Task: estimate the r²SCAN-D4//ωB97X-D3(BJ) result for the gas-phase dissociative electron attachment e⁻ + 4-CF3C6H4NH2 → C7H6F2N (SMILES Nc1ccc([C](F)F)cc1) + F⁻ (parent molecule: 4-(trifluoromethyl)aniline) (remark: not checked against measurements).
Answer: reaction threshold energy from thermochemistry at 0 K 1.62 eV